Calculations on Zn at the Σ5 symmetric tilt grain boundary with [001] tilt axis and (210) GB plane in bcc Mo (substitutional at a Mo site 2.3 Å from the GB plane, one solute per 0.89 nm²) with r2SCAN meta-GGA (remark: this method missed its lab check) yield a segregation energy ΔE_seg from a bulk Mo substitutional site (negative if bound) of -0.38 eV.